Formula; Space group; Case; Functional; Remark; Calculated energy gap [eV]
Au5Ag; P2/m; -; r²SCAN; -; 0.00
RbGaBr3; C2/m; -; HSE06; -; 4.10
dipotassium tetrachloroplatinate (K2PtCl4); P4/mmm; -; PBEsol; -; 1.82
PbGe2SSe2; P-3m1; -; LAK; -; 0.31
ordered AlP0.4As0.6; Imm2; -; r²SCAN0; -; 2.97
InGaAl2N4; P-42m; -; HSE06; -; 3.13
SrPdH6; R-3m; constrained to the SrNiH6 lattice; HSE06; -; 2.40
ordered In0.5Al0.5S; C2; -; r²SCAN; doubtful: this method may have relaxed the cell to another structure than the given one; 2.05